| formula | case | method | remark | result |
|---|---|---|---|---|
| attack of HF on Si(OH)₃-OAl(OH)₂(H₂O) (a cluster representing aluminum silicate) that breaks the Si–O bond in water | microsolvated by 3 extra waters, 1 mol/L etchant, associative route, not the most favorable path found | ωB97M-V/SMD//B3LYP-D4 | this method missed its lab check; the metal has fewer neighbors than in many solids, so may react far more easily than its film; the metal may hold too few waters; forms with a further bridge, which can be much lower, were left out | Δ‡G at 25 °C (greatest increase from the reactants or any preceding local minimum) 68.0 kJ/mol |
| amorphous In-Ga-Zn oxide (In:Ga:Zn = 3:1:1) | O atom (neighbours Ga at 1.87 Å (which has 5 O), In at 2.18 Å (5 O), In at 2.25 Å (6 O), In at 2.30 Å (5 O)), defect-free, quenched sample 3, 1 eV broadening, energy scale calibrated to ZnO's measured peak | r2SCAN with half a core hole | such values missed their lab check; a learned potential made the glass | O K-edge absorption onset at a cross section of 0.25 Mb 531.94 eV; center of gravity of the O K-edge absorption from 528 to 548 eV 538.69 eV; O K-edge XAS peak position (1st of 3 peaks) 535.4 eV; O K-edge photoabsorption peak location (no. 2 of 3) 538.5 eV; O K-edge XAS peak energy E_peak (3rd of 3) 546.8 eV |
| the aqueous equilibrium [Co(NH3)(H2O)5]²⁺ ⇌ [Co(NH3)(OH)(H2O)4]⁺ + H⁺ | - | r2SCAN-D4/SMD//B3LYP-D4 with no outer waters and a literature proton hydration energy | the same calculation in ωB97M-V/SMD missed its lab check; the method's mean absolute error on like measurements is 4.0 log units; a structure keeps a stray imaginary mode | acidity constant pK_a at 25 °C 8.9 |
| F/SiO₂(0001) (α-quartz, F coverage 9.7 nm⁻²) | etch step (*O)SiF3 + HCl(g) → *OH + SiClF3(g) (HCl breaking the last Si-O back bond; once the site has reacted with 1 HF), A_cell = 1.44 nm² | transition-state theory on RPBE//r2SCAN+rVV10 | r2SCAN+rVV10 missed its lab check on barriers; a higher saddle may lie on the way | log10 of the reaction rate per free site in s⁻¹ from the gas phase at 1 Torr and 25 °C -34.9; log10 of the reaction rate per free site in s⁻¹ from the gas phase at 1 Torr and 250 °C -19.2; log10 of the reaction rate per free site in s⁻¹ from the gas phase at 1 Torr and 600 °C -10.7 |
| amorphous HfO₂ with an unpassivated surface | top Hf atom (originally bonded to 5 O) carrying 3 HCOO (the surface has 3 H on its O atoms), 1.19 nm² slab cell | r2SCAN+rVV10 | a state may be metastable; one patch of a glass that a learned potential made | Bader partial charge on the hafnium atom 2.78 e; sum of the Bader charges of the ligands -2.22 e; outward movement of the Hf atom 0.84 angstrom; shortest bond distance from the Hf atom to the surface 2.00 angstrom; number of bonds anchoring the hafnium atom to the surface that remain 4 |
| non-crystalline Al₂O₃ with 7.2 surface OH groups per square nanometer | reaction O-H* + Ru(EtCp)2 → O-Ru(EtCp)* + EtCpH (Ru(EtCp)2 = bis(ethylcyclopentadienyl)ruthenium) at a full inhibitor layer of acetic acid (bound by AcOH + OH* → C2H3O2* + H2O; 5.4 per nm²), less one molecule per cell,, 1.11 nm² supercell, gas pressure 10 Pa | transition-state theory on ωB97M-V//r2SCAN+rVV10 | not checked against measurements; from a constrained structure, not a true saddle; one patch of a glass that a learned potential made; the reference layer relaxed to a lower form; the slab has a lower form; with estimated vibrations | Arrhenius activation energy of the surface reaction starting from the adsorbed state at 250 °C 2.54 eV; log10 of the first-order rate constant for reaction of the adsorbed species, in s⁻¹, at 250 °C -12.6; base-10 logarithm of the reverse rate coefficient in s⁻¹ at 250 °C 8.3; log10 of the reaction probability per surface collision at 250 °C -22.5 |
| NH₃ adsorbed on N/Ti-terminated TiN(100) | slab cell with a surface area of 1.07 nm² | harmonic free energies on r2SCAN+rVV10//rev-vdW-DF2 | not checked against measurements; rough, and ignores reactions | equilibrium adlayer density at 200 °C in 10 Pa NH₃ 0.0 per nm²; equilibrium adlayer density at 300 °C in 10 Pa NH₃ 0.0 per nm²; equilibrium adlayer density at 400 °C in 10 Pa NH₃ 0.0 per nm² |
| gaseous OAc | name: the neutral radical of the acetato ligand | B2GP-PLYP-D3(BJ)//ωB97X-D3(BJ) | - | electron affinity (adiabatic) 3.16 eV |